According to binary-encounter-Bethe (BEB) theory on G0W0 levels//ωB97X-D3(BJ), gaseous MnO(OH) (name: hydroxooxomanganese) (remark: not checked against measurements; spin-contaminated) has a peak total electron-impact ionization cross section of 7.47 Å² and an electron energy at the peak of the ionization cross section of 98 eV.
According to RPBE ΔSCF on r²SCAN+rVV10 geometries, a C atom (bonded to 3 H and Hf, and to 3 Ru of the surface) of intact adsorbed HfCp2Me2 on bare (0001)-oriented ruthenium surface (0.99 nm⁻² coverage) (remark: not checked against measurements; partly dissociated, with a bond stretched by over 18%) has a core-level C 1s binding-energy shift (relative to C bonded to 3 H and Hf in gaseous HfCp2Me2, after adding the adsorbate-free surface's work function) of 1.36 eV.
According to r²SCAN with semicore states, an O atom (bonded to 1 In and 2 Ga at 1.87 to 2.17 Å) in amorphous In-Ga-O with In:Ga = 2:1 (sample 5, generated by quenching, no defect introduced) (remark: such values missed their lab check; a learned potential made the glass) has a quadrupole coupling C_Q of ¹⁷O of 5.20 MHz.
At the LAK on r²SCAN geometries level, an O atom (bonded to 3 In; 2.35 Å from the defect) at interstitial H (charge +1; as a hydroxyl; nearest metals Zn at 2.3 Å, In at 2.4 Å, In at 2.4 Å, In at 2.6 Å and In at 3.7 Å) in amorphous In-Zn-O with In:Zn = 5:1 (remark: such values missed their lab check; a learned potential made the glass) shows a quadrupole coupling C_Q of ¹⁷O of 4.12 MHz.
At the CCSD(T)//ωB97X-D3(BJ) level, gaseous Co(CO)(NO)(N2) (name: carbonyl(dinitrogen)(nitrosyl)cobalt) (remark: not checked against measurements) shows an adiabatic ionization energy of 7.39 eV, a vertical electron affinity of 1.01 eV, an adiabatic electron affinity of 1.51 eV and an anion vertical detachment energy of 1.65 eV.
According to ωB97M-V//ωB97X-D3(BJ), the gas-phase oxygen transfer Ir(acac)(cod) + N2O → IrO(acac)(cod) + N2 (acac: acetylacetonate, cod: 1,5-cyclooctadiene) (remark: this method missed its lab check on activation energies; spin-contaminated; strong spin-orbit coupling is left out; a far lower saddle may exist) has an activation enthalpy at 298 K (from separated reactants, singlet path) of 144.3 kJ/mol.
At the ωB97M-V/C-PCM//B3LYP-D4 level, the aqueous cleavage of the Si-O bond of SiF3-OAl(OH)3⁻ (a cluster model of a silicate of Al) by HF with H3O⁺ (1 M pre-complexed etchant, +3 explicit H2O, associative route) (remark: this method missed its lab check; in ωB97M-V/SMD it lies below a neighboring minimum, so is no barrier from that side; includes the metal's uptake of water; the metal may hold too few waters; forms with a further bridge, which can be much lower, were left out) shows a Gibbs energy of the fourth transition state relative to the separated reactants (H transfer, 25 °C) of -64.9 kJ/mol.
At the PBEsol ΔSCF on r²SCAN+rVV10 geometries level, a Si atom (bonded to H and 3 N, and to O of the surface) of intact adsorbed SiH(NMe2)3 on pristine monoclinic HfO2(-111) (0.76 nm⁻² coverage) (remark: not checked against measurements) shows a core-level Si 2p3/2 binding-energy shift (relative to Si bonded to H and 3 N in gaseous SiH(NMe2)3) of 0.70 eV.
According to LAK on r²SCAN geometries, an O atom (neighbours Zn at 1.89 Å (which has 3 O), Zn at 1.89 Å (4 O), In at 2.11 Å (4 O); 4.36 Å from the defect) at an O vacancy holding one H (charge 0; as H on metal; the missing O was bonded to 3 In; nearest metals In at 2.2 Å, In at 2.3 Å, In at 2.4 Å, Zn at 3.2 Å and In at 3.7 Å) in a-InGaZnO4 at a low density of 4.75 g/cm³ (remark: a learned potential made the glass; it may ionize in a larger cell; this form is never the stable one in HSE06) has a net s spin on the atom (in its PAW sphere) of 0.004 electrons and a net p spin on the atom (in its PAW sphere) of 0.036 electrons.
At the LAK on r²SCAN geometries level, an O atom (bonded to 3 Zn; 3.87 Å from the defect) at interstitial H (charge -1; as H on metal; nearest metals Zn at 1.6 Å, Zn at 1.7 Å, Zn at 2.0 Å, Zn at 2.7 Å and Zn at 3.4 Å) in amorphous Ga-Zn oxide (Ga:Zn = 1:2) (remark: such values missed their lab check; a learned potential made the glass; usually not the lowest form at this charge) shows a quadrupole coupling C_Q of ¹⁷O of 4.52 MHz.
According to ωB97M-V/SMD//B3LYP-D4 with no outer waters, the aqueous conversion of [Ba(C6H6O7)(H2O)8] (distorted bicapped square antiprismatic, singlet, ligand bound by 1 alcohol OH and 1 carboxyl O, protonated at carboxyl O and coordinated alcohol O) to [Ba(C6H6O7)(H2O)7] (capped square antiprismatic, singlet, ligand bound by 2 carboxyl O, protonated at alcohol O and carboxyl O) (balanced by liquid water; ligand, in any protonation state: citrate) (remark: not checked against measurements) has a standard Gibbs energy change at 25 °C of -19.9 kJ/mol.
At the PW6B95-D3(BJ)//ωB97X-D3(BJ) level, the gas-phase abstraction Sc(Me-amd)3 + CH3 → Sc(CH3NC(CH3)NCH2)(Me-amd)2 + CH4 (Me-amd: N,N'-dimethylacetamidinate) (remark: the same calculation in ωB97M-V missed its lab check on transition metals' reaction enthalpies) shows a reaction enthalpy at 298 K of -92.9 kJ/mol.
According to r²SCAN+rVV10//rev-vdW-DF2, CC(O)CO adsorbed on Ir(100) (remark: the same calculation in rev-vdW-DF2 missed its lab check) has a formation energy (against CH4(g), H2O(g) and H2(g)) of 4.97 eV.
At the r²SCAN level, the (11-20) face of Bi in R-3m (A7 structure, 15.9 Å slab, with a stepped cut in a cell of 7.85 × 8.69 Å at 108°, for the Bi atom 1.77 Å below the outermost atom) (remark: may depend on the slab's thickness) shows a Bader charge of 0.01 e and a shortest Bi-Bi distance of 3.022 Å.
At the PBEsol on HSE06 geometries level, a complex of an Al-on-Zr substitution and a Ti-on-Hf substitution in hafnium zirconium oxide HfZrO4 in Pc (polar orthorhombic phase, Hf and Zr in alternate (001) planes, charge -2, spin 1/2, about C1 symmetry, nucleus: Zr with 7 O at 2.05 to 2.23 Å, 3.4 Å from the atom with the most spin) (remark: not checked against measurements) shows a quadrupole coupling eQVzz/h of ⁹¹Zr of -18.5 MHz.
According to r²SCAN, B on Ge's site next to interstitial O in zinc-blende SiGe in F-43m (an ordered alloy, charge -1, Cs symmetry) has a bond length B-O (at the defect, 64-site cell, one k-point) of 1.404 Å and a net spin moment of 0 μB.
According to PBEsol, Ru at the coincidence-lattice interface between Ir(111) and Si-terminated 3C-SiC(111) (one solute atom per 0.77 nm², with SiC strained 1.9% and 1.9% to fit a 4:3 surface-cell match at 30° rotation) (remark: not checked against measurements; an idealized interface, with no sites tried inside the SiC) has a segregation energy from a substitutional site in bulk Ir (negative if bound) (most stable site) of 0.00 eV.
According to rev-vdW-DF2, the band of the bend of NH bonded to three Al (the 2nd highest in wavenumber of 4 such; one mode per cell) at the reacting site after the step N-H* + HfCl4 → N-HfCl3* + HCl on AlN(10-10) fully covered with Al–NH2 and N–H groups (one adsorbate per top-layer Al or N) (lateral cell size 0.9 nm²) (remark: not checked against measurements; the product may have lower forms) has an infrared intensity (per cell, field normal to the surface) of 4.7 km/mol.
According to r²SCAN+rVV10, the reaction Ga(OCH3)* + F* + Si(CH3)3(OCH3)(g) → Ga(OCH3)2* + SiF(CH3)3(g) at the added Ga atom (originally bonded to 6 F) on GaF3(01-12) with one added GaF3 unit (2.01 nm² cell) (remark: not checked against measurements; a state may be metastable) has a reaction energy of the ligand's uptake of -0.73 eV.
According to LDA, WSe2 multilayer (6 layers, AbA/BcB/AbA/BcB/CaC/BcB stacking, bottom to top) (atomic planes listed from the bottom, A/B/C for anions and a/b/c for cations) (remark: not checked against measurements) has a spacing between the facing atomic planes of layers 1 and 2 (from the bottom) of 3.076 Å, a spacing between the facing atomic planes of layers 2 and 3 (from the bottom) of 3.087 Å, a spacing between the facing atomic planes of layers 3 and 4 (from the bottom) of 3.089 Å, a spacing between the facing atomic planes of layers 4 and 5 (from the bottom) of 3.086 Å and a spacing between the facing atomic planes of layers 5 and 6 (from the bottom) of 3.076 Å.
According to r²SCAN+rVV10 on rev-vdW-DF2 geometries, an ordered monolayer of the carboxylic acid C19H38O2 (R-COOH → RCOO* + ½ H2, R = octadecyl) on bare Re(0001) (3.81 molecules per nm², 1 per cell) (remark: this kind of calculation missed its lab check; such changes were mostly too negative) has a change in work function on coating of -1.83 eV.
At the r²SCAN level, interstitial Pt in amorphous Ti35Al15N50 (geometry-optimized from the largest cavities, site average) (remark: not checked against measurements; a learned potential made the glass; the glass settled further at some sites) shows a solution energy (against bulk Pt) of 0.06 eV.
According to PBEsol, the band of the Si-O stretch of O bonded to Hf and Si (mixed with the Si-O stretch of OH bonded to Si; the lower in wavenumber of 2 such; 4 modes per cell) at the reacting site after the step O-H* + (O)2Hf(C5H5)(NMe2)* → (O)3Hf(C5H5)* + HNMe2 (earlier: HfCp(NMe2)3 binds at O-H and loses NMe2 as HNMe2, then the grafted group loses NMe2 as HNMe2 to another O-H) on amorphous SiO2 surface carrying 4.1 × 10¹⁴ OH/cm² (lateral cell size 1.5 nm²) (remark: such values missed their lab check in r2SCAN+rVV10; one small patch, and a learned potential made the glass; the product may have lower forms) has a harmonic wavenumber (intensity-weighted mean) of 923 cm-1.
According to HSE06, a complex of a C-on-O substitution and a Zn-on-Al substitution in alpha-Al2O3 in R-3c (charge +2, spin 1/2, about C1 symmetry, nucleus: O with 3 Al at 1.79 to 1.91 Å, 2.59 Å from the atom with the most spin) has a net p spin on the atom (in its PAW sphere) of 0.034 electrons.